First-principles data

[r2SCAN+rVV10] bare C54-phase TiSi₂(001), S atom (bonded to 2 O, and to Si of the surface) of intact adsorbed SO2, areal coverage of 0.64 per square nanometer (remark: the thin slab distorts; the surface is metastable, as it has a lower form; at best metastable, as a reacted form is lower): shortest bond length S-O = 1.55 Å, longest bond length S-O = 1.65 Å, bond length S-Si (to the surface) = 2.34 Å, height above the adsorbate-free surface's top heavy atom = 2.0 Å